DFT-r2SCAN gives IrSbTe (space group Pmn21) a median optical transition energy E$_{med}$ of 3.357 eV.
MS2 predicts that CuSrSeF (space group P4/nmm) (+1.5% equibiaxial strain in (001)) has a median optical transition energy E$_{med}$ of 5.658 eV.
DFT-PBEsol predicts that YO2 (space group C2/m) has a median optical transition energy E$_{med}$ of 9.146 eV.
DFT-r2SCAN predicts that monoclinic sodium azide has a median optical transition energy E$_{med}$ of 6.289 eV.
TASK gives PtSnSe$_{4}$ (space group C2/m) a median optical transition energy E$_{med}$ of 3.693 eV.
LAK gives BiAlSe (space group Pnma) a median optical transition energy E$_{med}$ of 3.922 eV.
rev-vdW-DF2 predicts that 4H-tin(IV) sulfide (+2% [11-20] uniaxial strain) has a median optical transition energy E$_{med}$ of 4.750 eV, a strain energy per atom of 2.898 meV/atom and a uniaxial tensile stress (negative in compression) of 2.028 GPa.
DFT-r2SCAN gives Lu2Pb2O7 (space group Fd-3m) a median optical transition energy E$_{med}$ of 7.183 eV.
HSE06+BSE gives cubic boron nitride a median optical transition energy E$_{med}$ of 11.38 eV.
DFT-r2SCAN predicts that ZnHgBeS$_{3}$ (space group Imm2) has a median optical transition energy E$_{med}$ of 6.412 eV.
DFT-r2SCAN predicts that CdMgTe$_{2}$ (space group Amm2) (+3% [010] uniaxial strain) has a median optical transition energy E$_{med}$ of 5.052 eV, a strain energy per atom of 2.100 meV/atom and a uniaxial tensile stress (negative in compression) of 0.678 GPa.
DFT-r2SCAN predicts that AgGaSe2 (space group P42/m) has a median optical transition energy E$_{med}$ of 5.891 eV.